Al(CH3)2 adsorbed on Al-terminated RuAl(100) precovered with 1.9 dmbd per nm², 1.61 nm² cell, dmbd: 2,3-dimethylbutadiene; rev-vdW-DF2 (remark: the program warned about an electronic state); minimum adsorbate–surface Al–Ru distance 2.56 Å; shortest Al(adsorbate)–Al(surface) bond length 2.59 Å; minimum adsorbate–surface C–Al distance 2.30 Å; longest Al-C bond length in the adsorbate 2.11 Å; C–H bond distance in the adsorbate 1.10 Å